DFT results

PdNi2Sn (Fm-3m) was studied in DFT-PBEsol, where its E_f equals -0.26 eV per atom.
vanadium germanide (VGe3) (Pm-3n) was studied in DFT-r2SCAN (remark: doubtful: it includes the strain energy of another functional's geometry), where its E_f equals 0.27 eV per atom.
Within WC, intermetallic Fe7CoPdNi5 (P4mm) (remark: doubtful: it includes the strain energy of another functional's geometry) is found to have an E_f of -0.03 eV per atom.
tantalum phosphide (TaP4) (P4/mmm) was studied in DFT-r2SCAN, where its E_f equals -0.23 eV per atom.
TiSi3O8 (P3m1) was studied in RPBE (remark: doubtful: it includes the strain energy of another functional's geometry), where its E_f equals -2.65 eV per atom.
Within DFT-PBE, vanadium selenide (V2Se5) (I4/mmm) is found to have an E_f of -0.20 eV per atom.
AlGaMgSe4 (R3m) was studied in DFT (LDA), where its E_f equals -0.76 eV per atom.
indium telluride (In2Te5) (I4/m) was studied in DFT-PBE, where its E_f equals -0.33 eV per atom. When In2Te5 (phase not stated) is measured, the formation enthalpy is -175.3 kJ/mol, or -0.2596 eV/atom (298.15 K).